First-principles data

Q: What does PET-OMAD-S (machine-learned potential) give for rhombohedral ordered In₀.₅Ga₀.₅AlO₃ (space group R3̄, No. 148) (uniaxial strain ∥ [0001]: -1%)?
A: The strain energy is 0.786 meV atom⁻¹ and the σ_uniaxial (tensile > 0) is -2.407 GPa.

Task: estimate the GFN1-xTB (tight binding) result for tetragonal ordered In₀.₂₅Ga₀.₅Al₀.₂₅P (space group P4̄2m, No. 111) (-0.5% (001) biaxial strain).
Answer: strain energy 0.361 meV atom⁻¹ and mean in-plane stress (negative in compression) -0.501 GPa

Task: estimate the r2SCAN+D3(BJ) result for trigonal Hf₃PtSe₈ (space group P3̄m1, No. 164) ((0001)-plane biaxial strain: +1.6%, cell clamped out of plane).
Answer: strain energy 6.158 meV atom⁻¹ and mean in-plane stress (negative in compression) 2.462 GPa

Q: What does PBEsol give for NbAs (space group I41md) (+2% biaxial strain in the (110) plane)?
A: The strain energy is 15.70 meV atom⁻¹ and the mean in-plane stress (negative in compression) is 7.190 GPa.

Q: What does SevenNet-0 (machine-learned potential) give for tetragonal MnRh₂Al₃ (space group P4/mmm, No. 123) (+0.75% (001) biaxial strain)?
A: The strain energy is 0.614 meV atom⁻¹ and the mean in-plane stress (negative in compression) is 1.019 GPa.

Task: estimate the PBEsol result for tetragonal Zn₂GaPN₄ (space group I4̄, No. 82) (+3% (001) biaxial strain).
Answer: strain energy 13.74 meV atom⁻¹ and mean in-plane stress (negative in compression) 6.724 GPa

Task: estimate the PET-OMAD-S (machine-learned potential) result for cubic Cu₃AsS₄ (space group P4̄3m, No. 215) (+1.6% (001) biaxial strain).
Answer: strain energy 2.117 meV atom⁻¹ and mean in-plane stress (negative in compression) 1.167 GPa

Task: estimate the PET-OMat-S (machine-learned potential) result for trigonal Ga₂NP (space group P3m1, No. 156) (+2.4% (101̄0) biaxial strain).
Answer: strain energy 12.01 meV atom⁻¹ and mean in-plane stress (negative in compression) 4.799 GPa